Simulation summary

Formula, Theory, Remark, Result
elementary step Ru(CO)3* + * → Ru(CO)2* + CO* on Ru(10-11), harmonic transition-state theory on rev-vdW-DF2, "this method missed its lab check on barriers; a ligand is bound by another atom than usual; the barrier may be too low, as DFT didn't follow the whole path; an earlier saddle may be higher", log10 of the rate constant of the forward reaction in s⁻¹ at 200 °C 12.7; log10 of the rate constant of the forward reaction in s⁻¹ at 300 °C 12.8; log10 of the rate constant of the forward reaction in s⁻¹ at 400 °C 12.9
elementary step CH2CO* + * → CH2* + CO* on Mo(110), harmonic transition-state theory on r2SCAN+rVV10//rev-vdW-DF2, the same calculation in rev-vdW-DF2 missed its lab check on barriers, log10 of the rate constant of the forward reaction in s⁻¹ at 200 °C 6.3; log10 of the rate constant of the forward reaction in s⁻¹ at 300 °C 7.5; log10 of the rate constant of the forward reaction in s⁻¹ at 400 °C 8.3; log10 of the reverse reaction rate per site in s⁻¹ at unit coverages and 300 °C 3.6; log10 of the reaction probability per incident gas molecule at 300 °C 0.0